DFT results

compound; space group; system; theory; remark; result
Zr4FeCu3; P4/mmm; neutral Cu vacancy (site 1 of 2), 32-atom cell; r²SCAN; -; "average outward displacement of the defect's nearest neighbors -0.057 Å; displacement d_max of the most displaced host atom 0.136 Å"
monoclinic Ag2In6Sn; Cm; Sn(In)^{0} (site 6 of 6), 27-atom cell, from the pure elements; LDA; doubtful: it includes the strain energy of another functional's geometry; E_form 0.14 eV
rhombohedral InSbSnS(11-20); R3m; 7.1 Å film; LDA; -; VBM depth below vacuum 4.71 eV
cubic YZrMo4; F-43m; Y(Zr)^{0}, 24-atom cell, from the pure elements; LDA; doubtful: it includes the strain energy of another functional's geometry; E_form 0.46 eV